DFT results

compound, symmetry, system, theory, remark, result, lab value
(10-10) AlN surface, -, slab thickness = 13.5 Å, HSE06@PBE, -, calculated band-gap energy 4.0 eV, "bulk AlN (wurtzite, P63mc): band gap 6.2 eV (300 K, direct)"
ordered Mg0.2Zn0.8O, Imm2, "Fe substitutional on Zn (Fe_Zn) (site 1 of 2), with 25% iron", rev-vdW-DF2+U, -, total spin magnetic moment of the cell 4 Bohr magnetons; maximum site-projected spin moment 3.734 Bohr magnetons, -
TiHfCN, P4/mmm, "Zr substitutional on Hf (Zr_Hf), (001) biaxial strain ε_∥ = +0.5% (ordered-cell indexing), 25% Zr", rSCAN, -, density of states N(E) averaged over approximately E_F ± 0.4 eV 0.274 states/eV per atom, -
ordered Hf0.5Zr0.5GeO4, I-4, "neutral Zr-on-Ge antisite (Zr_Ge) (site 2 of 2), 24-atom host supercell", GGA-PBE, -, average outward displacement of the defect's nearest neighbors 0.169 Å; largest displacement of a host atom 0.175 Å, -
SnCdTe2, R-3m, "neutral interstitial Sn (Sn_i), 28 atoms per supercell, pure elements as reference", GGA-PBEsol, -, E_form 1.7 eV, -
InBiPCl, R3m, "two-dimensional crystal, 2L", LDA, doubtful, E_vac − E_F 5.7 eV, -
Sn2PbSiGe4, Pm, -, r²SCAN+SOC, -, density of states N(E) averaged over approximately E_F ± 0.4 eV 0.083 states/eV per atom, -
Mg2ZnO3, Immm, -, GGA-PBEsol, -, mean atomic volume 9 Å3/atom, -
SnGeH, -, two-dimensional crystal, GGA-PBE, -, E_vac − E_VBM 4.5 eV, -
Al2NP, P-4m2, -, PBEsol+D3, doubtful: it includes the strain energy of another functional's geometry, formation energy from the elements -0.9 eV/atom, -
YGa2, P6/mmm, "neutral Ga interstitial, 24-atom cell", LDA, -, density of states N(E) averaged over approximately E_F ± 0.4 eV 0.344 states/eV per atom, -
Li8Ge2SO7, Pm, -, vdW-DF, -, formation energy from the elements -1.9 eV/atom, -
PtBi2, I4/mmm, "(100) surface, 8.5 Å film", GGA-PBEsol, -, E_vac − E_F 4.5 eV, -
ordered Zr0.25Ti0.75Si2, Cm, "Hf substitutional on Ti (Hf_Ti) (site 2 of 2), 1/6 substitution", PW91, doubtful: it includes the strain energy of another functional's geometry, substitutional energy 0.0 eV, -
TaNb2V3N6, Amm2, -, GGA-PBEsol, -, density of states N(E) averaged over approximately E_F ± 0.4 eV 0.314 states/eV per atom; mixing enthalpy with respect to P-62m TaNb5N6 and P-62m TaV5N6 20.91 meV per atom, -
Ti2CN, R-3m, -, LDA, -, density of states N(E) averaged over approximately E_F ± 0.4 eV 0.306 states/eV per atom, -
SrScB4C4, P4/m, "Nb substitutional on Sc (Nb_Sc), 1/4 substitution", SevenNet-0 (machine-learned potential), -, substitutional energy 2.4 eV, -
Ga2AlPAs2, Imm2, -, PET-OMAD-S (machine-learned potential), -, formation energy from the elements -0.4 eV/atom, -
FeB-type MnB, Pnma, "(001) surface, 6.1 Å film", vdW-DF-C09, -, E_vac − E_F 4.8 eV, -
Sc2GaN3, Immm, "Si substitutional on N (Si_N) (site 1 of 2), with 6.67% silicon", GGA-PBE, "doubtful: the moment doesn't fit the electron count, so bands are partly filled on this k-mesh", total spin magnetic moment of the cell 0.703 Bohr magnetons; maximum site-projected spin moment 0.125 Bohr magnetons, -
BaTiO3, Cmm2, "H substitutional on O (H_O) (6-fold site), +2.4% biaxial strain in the (110) plane, 1/18 doping", HSE03, "doubtful: the moment doesn't fit the electron count, so bands are partly filled on this k-mesh", calculated largest energy gap near the Fermi level 3.047 eV; calculated HOMO-LUMO energy gap ΔE_HL 0.000 eV; total spin magnetic moment of the cell 0.504 Bohr magnetons; maximum site-projected spin moment 0.181 Bohr magnetons, BaTiO3 (P4mm): band gap 3.3 eV (n-type)
ZrTi2SnS8, P2, "sheet, 2 layers", rev-vdW-DF2, -, mean distance to the closest neighbouring atom 2.434 Å; height difference Δz between the highest and lowest atoms 8.766 Å; average interlayer distance d 5.788 Å, -
Li2ZrN2, P-3m1, -, HSE, -, calculated largest energy gap near the Fermi level 2.752 eV; calculated HOMO-LUMO energy gap ΔE_HL 2.752 eV, -
ordered SnS1.5Se0.5, Ima2, "neutral interstitial Sn (Sn_i), 24 atoms per supercell, pure elements as reference", GGA-PBEsol, doubtful: it includes the strain energy of another functional's geometry, E_form -0.2 eV, -